crystal & symmetry & system & theory & remark & result \\
\hline
DyAgSb₂ & P4/nmm & (100)-oriented surface, 4.3 Å thin film & DFT (PBEsol) & - & WF 4.50 eV \\
Hf2ZrS4Se2 & P-3m1 & neutral Zr interstitial, 36-atom cell & r2SCAN meta-GGA & doubtful & net μ_spin per cell 0.444 μB; largest local spin magnetic moment μ_spin 0.044 μB \\
K₅HBr₄ & I4/mmm & (110)-oriented surface, 13.0 Å thin film & BEEF-vdW & - & electron affinity χ 1.75 eV \\
V₄AuCuC₂ & P6̄m2 & neutral vanadium vacancy (site 2 of 2), 32-atom cell, chemical potentials of the pure elements & DFT-LDA & doubtful: it includes the strain energy of another functional's geometry & formation energy E_f 4.15 eV \\